## Sc₃MgPtP₅ (P3m1, trigonal)
r2SCAN+rVV10 results
formation energy: -1.2 eV/atom

## K₃Ir₂O₆F₃ (R-3c, rhombohedral)
r2SCAN results
formation energy: -1.5 eV/atom

## Hf₅Fe₂Cu (P3m1, trigonal)
r2SCAN results
formation energy: -0.1 eV/atom

## BaRu₂O₅ (P3m1, trigonal)
r2SCAN results
formation energy: -1.7 eV/atom

## Bi2PdHfSe6 (P-1)
r2SCAN+rVV10 results
formation energy: -0.7 eV/atom

## Cs2BiCu3S4 (P213)
r2SCANh results
formation energy: -0.7 eV/atom

## Al₂N (P3m1, trigonal)
r2SCAN results
formation energy: -1.0 eV/atom

## HgSeS₃ (P3₁, trigonal)
r2SCAN results
formation energy: 0.0 eV/atom